DFT results

| crystal | case | method | remark | result |
|---|---|---|---|---|
| amorphous InGaZnO4 of low density (5.24 g/cm³) | metal with a share of the trapped electrons at an O vacancy holding one H (charge -1; with two electrons trapped on metals) | LAK on r2SCAN geometries | such values missed their lab check; a learned potential made the glass; some sites may ionize in a larger cell; most sites are probably less stable than at charge +1 | size of the quadrupole coupling C_Q of ⁷¹Ga (mean over 11 sites where that is Ga) 21.6 MHz; size of the quadrupole coupling C_Q of ⁷¹Ga (lowest of 11 sites where that is Ga) 8.6 MHz; size of the quadrupole coupling C_Q of ⁷¹Ga (highest of 11 sites where that is Ga) 35.1 MHz; scatter (1σ) of the size of the quadrupole coupling C_Q of ⁷¹Ga (over 11 sites where that is Ga) 8.5 MHz |
| amorphous In-Ga oxide (In:Ga = 3:1) | nearest metal to an H on metal at an O vacancy holding two H (charge +2) | HSE06 on r2SCAN geometries | such values missed their lab check; a learned potential made the glass; some sites include a lasting rearrangement of the glass | size of the quadrupole coupling C_Q of ⁷¹Ga (mean over 5 sites where that is Ga) 17.2 MHz; size of the quadrupole coupling C_Q of ⁷¹Ga (lowest of 5 sites where that is Ga) 12.0 MHz; size of the quadrupole coupling C_Q of ⁷¹Ga (highest of 5 sites where that is Ga) 20.4 MHz; scatter (1σ) of the size of the quadrupole coupling C_Q of ⁷¹Ga (over 5 sites where that is Ga) 3.3 MHz |